Relaxed structures from a DFT study of the reaction N-H* + SiH3(NiPr2) → N-SiH3* + HNiPr2 (first ligand exchange) on Si(100)-(2×1), with one NH2 and one H on each dimer, and every NH2 on the same side of the row

They can include metastable forms, forms that only their symmetry keeps from distorting, and reference structures, such as a clean host or a free molecule. Many lattices were held, and may come from another functional. Learned potentials proposed many of the starting structures, and made any amorphous part.

A slab (6 C, 45 H, 5 N and 57 Si atoms), relaxed in r2SCAN+rVV10 with the first 32 atoms held:
113
Lattice="10.8715 0 0 0 10.8715 0 0 0 30" pbc="T T F"
H 0.806 0.806 6.005
H 6.239 0.804 6
H 1.912 1.912 6.005
H 7.35 1.914 6
H 3.524 3.524 6.005
H 8.957 3.522 6
H 4.63 4.63 6.005
H 10.068 4.632 6
H 0.804 6.239 6
H 6.242 6.242 6.005
H 7.348 7.348 6.005
H 1.914 7.35 6
H 3.522 8.957 6
H 8.959 8.959 6.005
H 4.632 10.068 6
H 10.066 10.066 6.005
Si 0 0 6.928
Si 5.436 0 6.928
Si 2.718 2.718 6.928
Si 8.154 2.718 6.928
Si 0 5.436 6.928
Si 5.436 5.436 6.928
Si 2.718 8.154 6.928
Si 8.154 8.154 6.928
Si 4.077 1.359 8.287
Si 9.513 1.359 8.287
Si 1.359 4.077 8.287
Si 6.795 4.077 8.287
Si 4.077 6.795 8.287
Si 9.513 6.795 8.287
Si 1.359 9.513 8.287
Si 6.795 9.513 8.287
Si 8.131 0.023 9.642
Si 5.46 2.694 9.641
Si 10.849 2.741 9.642
Si 8.177 5.412 9.643
Si 2.695 5.458 9.641
Si 0.021 8.132 9.642
Si 5.414 8.176 9.642
Si 2.74 10.849 9.643
Si 1.359 1.36 10.918
Si 4.077 4.075 10.914
Si 6.797 6.795 10.918
Si 9.512 9.514 10.92
Si 6.797 1.36 11.08
Si 9.51 4.073 11.082
Si 1.356 6.792 11.077
Si 4.078 9.512 11.078
Si 0.001 0.001 12.237
Si 2.723 2.715 12.233
Si 5.44 5.429 12.23
Si 8.159 8.149 12.237
Si 8.16 2.708 12.486
Si 0.005 5.426 12.477
Si 2.723 8.144 12.47
Si 5.446 10.866 12.476
Si 9.606 1.294 13.741
Si 4.012 1.426 13.717
Si 1.452 4.012 13.724
Si 6.723 4.144 13.723
Si 4.165 6.726 13.715
Si 9.445 6.857 13.722
Si 6.89 9.45 13.727
Si 1.293 9.577 13.709
Si 2.215 0.498 14.921
Si 4.924 3.224 14.933
Si 7.633 5.95 14.925
Si 10.374 8.653 14.923
Si 0.539 2.232 14.967
Si 3.239 4.954 14.965
Si 5.945 7.675 14.955
Si 8.685 10.377 14.973
H 2.589 0.123 16.322
H 5.296 2.847 16.334
H 7.991 5.59 16.331
H 10.765 8.283 16.319
N 0.289 2.695 16.619
N 2.938 5.452 16.611
N 5.618 8.154 16.602
N 8.386 10.823 16.632
H 2.378 6.291 16.719
H 5.153 9.047 16.714
H 7.926 0.841 16.789
H 10.709 3.576 16.836
H 2.564 4.734 17.225
H 5.13 7.462 17.163
H 7.944 10.112 17.206
H 10.811 1.985 17.252
H 8.367 3.096 17.37
H 10.017 5.66 17.49
H 6.986 2.472 18.303
C 7.81 3.192 18.306
H 7.358 4.188 18.324
H 0.576 5.896 18.515
C 10.362 6.021 18.463
H 10.144 7.092 18.516
H 9.091 1.923 19.431
H 0.612 1.753 19.473
C 8.715 2.952 19.513
N 9.912 3.814 19.493
H 8.6 5.422 19.498
H 1.666 3.951 19.55
C 9.679 5.268 19.6
Si 0.527 3.125 20.025
H 7.084 2.355 20.822
C 7.924 3.054 20.82
H 7.513 4.06 20.952
C 10.101 5.838 20.954
H 9.839 6.897 21.029
H 0.314 5.761 21.089
H 0.679 3.003 21.506
H 8.559 2.83 21.68
H 9.62 5.305 21.777

A slab (6 C, 45 H, 5 N and 57 Si atoms), relaxed in r2SCAN+rVV10 with the first 32 atoms held:
113
Lattice="10.8715 0 0 0 10.8715 0 0 0 30" pbc="T T F"
H 0.806 0.806 6.006
H 6.239 0.804 6
H 1.912 1.912 6.006
H 7.35 1.914 6
H 3.524 3.524 6.006
H 8.957 3.522 6
H 4.63 4.63 6.006
H 10.068 4.632 6
H 0.804 6.239 6
H 6.242 6.242 6.006
H 7.348 7.348 6.006
H 1.914 7.35 6
H 3.522 8.957 6
H 8.959 8.959 6.006
H 4.632 10.068 6
H 10.066 10.066 6.006
Si 0 0 6.928
Si 5.436 0 6.928
Si 2.718 2.718 6.928
Si 8.154 2.718 6.928
Si 0 5.436 6.928
Si 5.436 5.436 6.928
Si 2.718 8.154 6.928
Si 8.154 8.154 6.928
Si 4.077 1.359 8.287
Si 9.513 1.359 8.287
Si 1.359 4.077 8.287
Si 6.795 4.077 8.287
Si 4.077 6.795 8.287
Si 9.513 6.795 8.287
Si 1.359 9.513 8.287
Si 6.795 9.513 8.287
Si 8.131 0.024 9.642
Si 5.459 2.695 9.642
Si 10.848 2.742 9.643
Si 8.177 5.412 9.643
Si 2.695 5.458 9.642
Si 0.022 8.132 9.643
Si 5.415 8.176 9.642
Si 2.739 10.85 9.643
Si 1.357 1.361 10.919
Si 4.076 4.076 10.916
Si 6.797 6.793 10.918
Si 9.513 9.515 10.919
Si 6.798 1.362 11.08
Si 9.511 4.074 11.083
Si 1.357 6.792 11.078
Si 4.077 9.513 11.077
Si 10.87 0.004 12.239
Si 2.72 2.717 12.235
Si 5.439 5.43 12.234
Si 8.16 8.149 12.234
Si 8.161 2.71 12.488
Si 0.005 5.426 12.479
Si 2.723 8.145 12.47
Si 5.444 10.867 12.472
Si 9.605 1.296 13.747
Si 4.012 1.427 13.714
Si 1.45 4.012 13.73
Si 6.723 4.145 13.726
Si 4.164 6.729 13.72
Si 9.446 6.86 13.723
Si 6.889 9.45 13.719
Si 1.292 9.578 13.707
Si 2.22 0.493 14.919
Si 4.922 3.225 14.932
Si 7.634 5.953 14.926
Si 10.371 8.66 14.923
Si 0.543 2.227 14.976
Si 3.239 4.955 14.967
Si 5.949 7.679 14.953
Si 8.676 10.379 14.971
H 2.596 0.115 16.32
H 5.287 2.842 16.332
H 7.992 5.596 16.332
H 10.771 8.298 16.318
N 0.318 2.663 16.641
N 2.933 5.445 16.615
N 5.633 8.167 16.601
N 8.354 10.824 16.625
H 2.393 6.296 16.724
H 5.121 9.036 16.708
H 7.916 0.853 16.774
H 10.689 3.51 16.884
H 2.532 4.73 17.214
H 5.195 7.461 17.184
H 7.876 10.124 17.184
H 0.023 1.925 17.27
H 8.338 3.029 17.282
H 10.1 5.625 17.344
H 7.249 4.119 18.148
H 6.945 2.393 18.192
C 7.741 3.144 18.193
C 10.33 6.028 18.334
H 10.105 7.098 18.316
H 0.532 5.914 18.516
H 8.462 5.453 19.177
H 9.001 1.963 19.432
C 8.603 2.988 19.443
N 9.784 3.871 19.422
C 9.522 5.324 19.42
H 0.522 1.847 19.603
H 1.525 4.067 19.653
Si 0.372 3.24 20.088
H 6.938 2.412 20.712
C 7.753 3.141 20.705
H 7.302 4.138 20.756
C 9.771 5.982 20.779
H 9.488 7.038 20.754
H 10.833 5.934 21.045
H 8.354 2.992 21.606
H 0.423 3.185 21.58
H 9.203 5.49 21.571

A slab (30 H, 4 N and 57 Si atoms), relaxed in r2SCAN+rVV10 with the first 32 atoms held:
91
Lattice="10.8715 0 0 0 10.8715 0 0 0 30" pbc="T T F"
H 0.806 0.806 6.005
H 6.239 0.804 6
H 1.912 1.912 6.005
H 7.35 1.914 6
H 3.524 3.524 6.005
H 8.957 3.522 6
H 4.63 4.63 6.005
H 10.068 4.632 6
H 0.804 6.239 6
H 6.242 6.242 6.005
H 7.348 7.348 6.005
H 1.914 7.35 6
H 3.522 8.957 6
H 8.959 8.959 6.005
H 4.632 10.068 6
H 10.066 10.066 6.005
Si 0 0 6.928
Si 5.436 0 6.928
Si 2.718 2.718 6.928
Si 8.154 2.718 6.928
Si 0 5.436 6.928
Si 5.436 5.436 6.928
Si 2.718 8.154 6.928
Si 8.154 8.154 6.928
Si 4.077 1.359 8.287
Si 9.513 1.359 8.287
Si 1.359 4.077 8.287
Si 6.795 4.077 8.287
Si 4.077 6.795 8.287
Si 9.513 6.795 8.287
Si 1.359 9.513 8.287
Si 6.795 9.513 8.287
Si 8.132 0.024 9.641
Si 5.458 2.697 9.641
Si 10.849 2.74 9.644
Si 8.179 5.41 9.641
Si 2.694 5.457 9.642
Si 0.023 8.13 9.641
Si 5.414 8.176 9.641
Si 2.737 10.852 9.643
Si 1.358 1.361 10.925
Si 4.074 4.076 10.918
Si 6.797 6.791 10.912
Si 9.514 9.513 10.916
Si 6.801 1.366 11.077
Si 9.514 4.075 11.083
Si 1.352 6.787 11.078
Si 4.074 9.512 11.073
Si 2.719 2.72 12.245
Si 5.441 5.431 12.229
Si 8.167 8.139 12.224
Si 0 10.869 12.242
Si 5.444 -0.001 12.46
Si 8.162 2.717 12.488
Si 0.003 5.424 12.489
Si 2.72 8.14 12.464
Si 9.596 1.289 13.742
Si 4.023 1.428 13.714
Si 1.446 4.01 13.75
Si 6.726 4.153 13.725
Si 4.159 6.726 13.709
Si 9.441 6.861 13.731
Si 6.879 9.439 13.687
Si 1.285 9.56 13.71
Si 2.232 0.475 14.902
Si 4.939 3.219 14.938
Si 7.62 5.966 14.933
Si 5.937 7.689 14.94
Si 10.349 8.671 14.93
Si 0.547 2.193 14.964
Si 3.26 4.948 14.969
Si 8.623 10.389 14.95
H 2.586 0.119 16.316
H 5.303 2.852 16.341
H 10.576 5.062 16.285
H 7.952 5.618 16.346
H 10.732 8.298 16.33
N 8.029 0.017 16.496
N 0.264 2.568 16.65
N 3.029 5.45 16.624
N 5.627 8.225 16.573
H 5.101 9.088 16.655
H 2.387 6.218 16.786
H 8.567 0.656 17.064
H 7.545 10.202 17.063
H 5.211 7.531 17.187
H 0.468 1.806 17.286
H 2.849 4.724 17.307
Si 10.558 4.03 17.35
H 9.18 3.902 17.89
H 0.559 4.459 18.479

A slab (30 H, 4 N and 57 Si atoms), relaxed in r2SCAN+rVV10 with the first 32 atoms held:
91
Lattice="10.8715 0 0 0 10.8715 0 0 0 30" pbc="T T F"
H 0.806 0.806 6.005
H 6.239 0.804 6
H 1.912 1.912 6.005
H 7.35 1.914 6
H 3.524 3.524 6.005
H 8.957 3.522 6
H 4.63 4.63 6.005
H 10.068 4.632 6
H 0.804 6.239 6
H 6.242 6.242 6.005
H 7.348 7.348 6.005
H 1.914 7.35 6
H 3.522 8.957 6
H 8.959 8.959 6.005
H 4.632 10.068 6
H 10.066 10.066 6.005
Si 0 0 6.928
Si 5.436 0 6.928
Si 2.718 2.718 6.928
Si 8.154 2.718 6.928
Si 0 5.436 6.928
Si 5.436 5.436 6.928
Si 2.718 8.154 6.928
Si 8.154 8.154 6.928
Si 4.077 1.359 8.287
Si 9.513 1.359 8.287
Si 1.359 4.077 8.287
Si 6.795 4.077 8.287
Si 4.077 6.795 8.287
Si 9.513 6.795 8.287
Si 1.359 9.513 8.287
Si 6.795 9.513 8.287
Si 8.132 0.024 9.641
Si 5.459 2.697 9.641
Si 10.849 2.741 9.645
Si 8.178 5.41 9.641
Si 2.694 5.457 9.641
Si 0.023 8.131 9.641
Si 5.414 8.176 9.641
Si 2.736 10.852 9.643
Si 1.358 1.362 10.926
Si 4.076 4.076 10.917
Si 6.797 6.791 10.912
Si 9.516 9.516 10.917
Si 6.803 1.368 11.077
Si 9.513 4.075 11.084
Si 1.351 6.787 11.077
Si 4.074 9.513 11.073
Si 10.87 0 12.246
Si 2.721 2.72 12.243
Si 5.44 5.431 12.229
Si 8.167 8.14 12.223
Si 5.445 0.001 12.458
Si 8.163 2.718 12.493
Si 0.002 5.423 12.488
Si 2.719 8.139 12.462
Si 4.027 1.431 13.713
Si 1.448 4.01 13.744
Si 6.725 4.156 13.729
Si 4.156 6.726 13.708
Si 9.44 6.862 13.73
Si 6.88 9.441 13.684
Si 1.285 9.558 13.709
Si 9.598 1.291 13.753
Si 2.241 0.47 14.899
Si 4.936 3.223 14.941
Si 7.617 5.973 14.932
Si 5.932 7.694 14.937
Si 10.351 8.669 14.93
Si 0.561 2.19 14.964
Si 3.254 4.951 14.969
Si 8.622 10.385 14.954
H 2.599 0.112 16.313
H 5.3 2.852 16.343
H 10.534 5.039 16.251
H 7.948 5.627 16.346
H 10.737 8.29 16.329
N 8.017 0.002 16.5
N 3.002 5.459 16.619
N 5.618 8.233 16.568
H 5.086 9.093 16.645
N 0.3 2.575 16.652
H 2.364 6.233 16.766
H 7.523 10.18 17.05
H 8.564 0.617 17.086
H 5.201 7.539 17.181
H 0.529 1.827 17.295
Si 10.503 4.013 17.321
H 2.801 4.736 17.299
H 9.105 3.84 17.794
H 0.436 4.476 18.484

A slab (30 H, 4 N and 57 Si atoms), relaxed in r2SCAN+rVV10 with the first 32 atoms held:
91
Lattice="10.8715 0 0 0 10.8715 0 0 0 30" pbc="T T F"
H 0.806 0.806 6.006
H 6.239 0.804 6
H 1.912 1.912 6.006
H 7.35 1.914 6
H 3.524 3.524 6.006
H 8.957 3.522 6
H 4.63 4.63 6.006
H 10.068 4.632 6
H 0.804 6.239 6
H 6.242 6.242 6.006
H 7.348 7.348 6.006
H 1.914 7.35 6
H 3.522 8.957 6
H 8.959 8.959 6.006
H 4.632 10.068 6
H 10.066 10.066 6.006
Si 0 0 6.928
Si 5.436 0 6.928
Si 2.718 2.718 6.928
Si 8.154 2.718 6.928
Si 0 5.436 6.928
Si 5.436 5.436 6.928
Si 2.718 8.154 6.928
Si 8.154 8.154 6.928
Si 4.077 1.359 8.287
Si 9.513 1.359 8.287
Si 1.359 4.077 8.287
Si 6.795 4.077 8.287
Si 4.077 6.795 8.287
Si 9.513 6.795 8.287
Si 1.359 9.513 8.287
Si 6.795 9.513 8.287
Si 8.131 0.023 9.642
Si 5.451 2.697 9.643
Si 10.851 2.742 9.643
Si 8.181 5.415 9.642
Si 2.694 5.458 9.645
Si 0.023 8.125 9.639
Si 5.415 8.177 9.643
Si 2.743 10.853 9.643
Si 1.366 1.366 10.92
Si 4.067 4.074 10.927
Si 6.8 6.797 10.916
Si 9.51 9.502 10.909
Si 6.79 1.36 11.075
Si 9.52 4.083 11.082
Si 1.356 6.791 11.084
Si 4.077 9.513 11.079
Si 5.446 5.428 12.224
Si 8.156 8.153 12.243
Si 0.016 10.848 12.207
Si 2.705 2.727 12.265
Si 8.157 2.717 12.462
Si 0.009 5.432 12.5
Si 2.722 8.147 12.474
Si 5.44 10.868 12.478
Si 9.603 1.274 13.662
Si 4.004 1.424 13.727
Si 6.736 4.149 13.716
Si 4.175 6.728 13.702
Si 9.439 6.866 13.735
Si 6.881 9.452 13.734
Si 1.293 9.581 13.719
Si 1.44 4.022 13.787
Si 2.198 0.513 14.935
Si 4.948 3.214 14.926
Si 7.636 5.946 14.94
Si 10.366 8.667 14.936
Si 8.685 10.402 14.949
Si 0.46 2.212 14.95
Si 3.286 4.958 14.976
Si 5.946 7.671 14.962
H 2.569 0.127 16.335
H 5.326 2.844 16.329
H 7.995 5.566 16.34
H 10.744 8.305 16.34
N 10.713 2.576 16.534
N 8.417 0.096 16.587
H 10.854 5.187 16.57
N 3.122 5.484 16.631
N 5.603 8.152 16.6
H 7.79 0.89 16.668
H 5.151 9.051 16.721
H 2.472 6.243 16.799
H 10.176 1.801 16.924
H 5.12 7.459 17.163
H 2.969 4.77 17.333
H 8.124 10.26 17.253
Si 10.75 4.013 17.474
H 9.513 4.098 18.29
H 1.032 4.079 18.418

A slab (30 H, 4 N and 57 Si atoms), relaxed in r2SCAN+rVV10 with the first 32 atoms held:
91
Lattice="10.8715 0 0 0 10.8715 0 0 0 30" pbc="T T F"
H 0.806 0.806 6.005
H 6.239 0.804 6
H 1.912 1.912 6.005
H 7.35 1.914 6
H 3.524 3.524 6.005
H 8.957 3.522 6
H 4.63 4.63 6.005
H 10.068 4.632 6
H 0.804 6.239 6
H 6.242 6.242 6.005
H 7.348 7.348 6.005
H 1.914 7.35 6
H 3.522 8.957 6
H 8.959 8.959 6.005
H 4.632 10.068 6
H 10.066 10.066 6.005
Si 0 0 6.928
Si 5.436 0 6.928
Si 2.718 2.718 6.928
Si 8.154 2.718 6.928
Si 0 5.436 6.928
Si 5.436 5.436 6.928
Si 2.718 8.154 6.928
Si 8.154 8.154 6.928
Si 4.077 1.359 8.287
Si 9.513 1.359 8.287
Si 1.359 4.077 8.287
Si 6.795 4.077 8.287
Si 4.077 6.795 8.287
Si 9.513 6.795 8.287
Si 1.359 9.513 8.287
Si 6.795 9.513 8.287
Si 8.13 0.022 9.641
Si 5.451 2.695 9.644
Si 10.851 2.742 9.642
Si 8.181 5.416 9.641
Si 2.694 5.457 9.644
Si 0.021 8.124 9.639
Si 5.414 8.177 9.642
Si 2.745 10.853 9.641
Si 1.366 1.365 10.917
Si 4.065 4.07 10.926
Si 6.801 6.798 10.914
Si 9.506 9.5 10.909
Si 6.79 1.357 11.076
Si 9.518 4.081 11.08
Si 1.357 6.791 11.082
Si 4.081 9.517 11.078
Si 5.45 5.424 12.215
Si 8.148 8.158 12.248
Si 0.018 10.844 12.202
Si 2.704 2.722 12.267
Si 8.158 2.714 12.461
Si 0.006 5.431 12.496
Si 2.726 8.149 12.466
Si 5.445 10.866 12.485
Si 9.604 1.268 13.655
Si 4.008 1.426 13.728
Si 6.73 4.141 13.713
Si 4.154 6.703 13.685
Si 9.438 6.867 13.728
Si 1.299 9.581 13.714
Si 1.421 4.007 13.787
Si 6.865 9.438 13.756
Si 2.204 0.51 14.933
Si 4.937 3.227 14.929
Si 7.639 5.941 14.931
Si 10.372 8.663 14.927
Si 8.692 10.391 14.94
Si 0.458 2.194 14.965
Si 3.237 4.945 14.974
Si 5.912 7.621 14.954
H 2.572 0.118 16.33
H 5.324 2.855 16.327
H 7.992 5.573 16.337
H 10.736 8.306 16.337
N 10.69 2.504 16.547
N 8.477 0.071 16.594
N 2.864 5.34 16.62
N 5.373 7.856 16.601
H 7.738 0.749 16.747
H 10.784 5.111 16.706
H 4.584 8.478 16.734
H 1.969 5.773 16.807
H 10.104 1.727 16.859
H 3.595 5.829 17.125
H 6.076 8.061 17.3
H 8.411 10.225 17.307
Si 10.639 3.895 17.551
H 9.322 3.941 18.237
H 0.819 3.937 18.599
